Simulation summary

Q: What does PBEsol give for zirconium titanate [I-4m2, #119] (+1.6% biaxial strain parallel to (001), zero out-of-plane strain)?
A: The energy relative to the unstrained cell is 9.192 meV/atom and the mean in-plane stress, positive in tension is 6.909 GPa.